DFT results

Crystal	System	Method	Remark	Result
amorphous InGaZnO4 generated with a cooling rate of 3 K/ps	O atom (bonded to 1 In and 2 Ga at 1.86 to 2.27 Å), defect-free, melt-quenched sample 1	r2SCAN with semicore states	such values missed their lab check; a learned potential made the glass	¹⁷O quadrupole coupling C_Q (eQV_zz/h) 5.90 MHz
amorphous In-Ga-Zn oxide (In:Ga:Zn = 2:2:1)	O atom (bonded to 3 Ga; 2.99 Å from the defect) at interstitial H (charge +1; as a hydroxyl; nearest metals Ga at 2.5 Å, Ga at 2.5 Å, In at 2.6 Å, Ga at 2.7 Å and In at 3.1 Å)	r²SCAN	such values missed their lab check; a learned potential made the glass	¹⁷O quadrupole coupling C_Q (eQV_zz/h) 4.79 MHz; EFG asymmetry parameter η 0.43
amorphous mixed oxide of indium, gallium and zinc in the atomic proportions 4:1:1	O atom (bonded to 4 In at 2.07 to 2.32 Å), defect-free, melt-quenched sample 3	HSE06 on r2SCAN geometries	such values missed their lab check; a learned potential made the glass	¹⁷O quadrupole coupling C_Q (eQV_zz/h) -2.85 MHz
amorphous In-Ga-Zn oxide (In:Ga:Zn = 4:2:3)	O atom (bonded to 3 In; 2.93 Å from the defect) at an O vacancy holding one H (charge +1; as H on metal; the missing O was bonded to 3 In and 1 Zn; nearest metals In at 2.1 Å, In at 2.3 Å, Zn at 2.4 Å, In at 2.7 Å and Zn at 3.1 Å)	LAK on r2SCAN geometries	such values missed their lab check; a learned potential made the glass	¹⁷O quadrupole coupling C_Q (eQV_zz/h) 4.50 MHz
amorphous mixed oxide of indium, gallium and zinc in the atomic proportions 1:3:2	O atom (bonded to 1 In, 1 Ga and 2 Zn at 1.86 to 2.32 Å), defect-free, melt-quenched sample 5	LAK on r2SCAN geometries	such values missed their lab check; a learned potential made the glass	¹⁷O quadrupole coupling C_Q (eQV_zz/h) -2.76 MHz
amorphous mixed oxide of indium, gallium and zinc in the atomic proportions 5:1:6	O atom (bonded to 2 In and 2 Zn at 1.88 to 2.22 Å), defect-free, melt-quenched sample 4	HSE06 on r2SCAN geometries	such values missed their lab check; a learned potential made the glass	¹⁷O quadrupole coupling C_Q (eQV_zz/h) -2.13 MHz
amorphous mixed oxide of indium, gallium and zinc in the atomic proportions 1:3:6	O atom (bonded to 1 Ga and 3 Zn at 1.84 to 2.39 Å), defect-free, melt-quenched sample 1	HSE06 on r2SCAN geometries	such values missed their lab check; a learned potential made the glass	¹⁷O quadrupole coupling C_Q (eQV_zz/h) 3.62 MHz
amorphous In-Ga-Zn oxide (In:Ga:Zn = 5:1:3)	O atom (bonded to 2 In and 2 Zn; 3.14 Å from the defect) at an O vacancy (charge 0; the missing O was bonded to 1 Ga and 2 Zn; nearest metals Ga at 1.6 Å, Zn at 1.7 Å, Zn at 1.7 Å, Zn at 3.0 Å and Zn at 3.2 Å)	HSE06 on r2SCAN geometries	such values missed their lab check; a learned potential made the glass	¹⁷O quadrupole coupling C_Q (eQV_zz/h) -2.75 MHz